Calculated properties

compound, space group, system, functional, remark, isotropic ³¹P hyperfine coupling constant [MHz], ³¹P anisotropic hyperfine coupling constant b (A∥ = a + 2b) [MHz]
zinc-blende GaP, F-43m, "Cu on Ga's site, charge 0, spin 1, about C3v symmetry, nucleus: P with 1 Cu at 2.31 Å and 3 Ga at 2.34 to 2.37 Å, 2.31 Å from the atom with the most spin, mean of 3 alike", DD-PBE0 on HSE06 geometries, sensitive to the k-mesh; the isotropic part lacks core polarization, 73.7, 36.0